DFT results

ReW₂MoTe₈ [Pm] by DFT (LDA) (remark: doubtful: it includes the strain energy of another functional's geometry) -> W₃MoTe₈–Re₃MoTe₈ mixing energy (Pm endmembers as reference) -0.638 meV per atom
ordered ReW₀.₅Mo₀.₅Te₄ [Pm] by PBE+D3(BJ) (remark: doubtful: the cell and its end members may not have kept one structure) -> W₃MoTe₈–Re₃MoTe₈ mixing energy (Pm endmembers as reference) -7.811 meV per atom